First-principles data

Formula & Symmetry & System & Method & Remark & Isotropic ¹²¹Sb hyperfine coupling constant [MHz] & ¹²¹Sb dipolar hyperfine coupling T (A∥ = a$_{iso}$ + 2T) [MHz] \\
\hline
diamond cubic Si & Fd-3m & Sb on Si's site next to interstitial C, charge 0, spin 1/2, about Cs symmetry, nucleus: Sb with 4 Si at 2.57 to 2.67 Å, part of the defect, 3.29 Å from the atom with the most spin & HSE06 hybrid DFT & the isotropic part lacks core polarization & 539 & -27.4 \\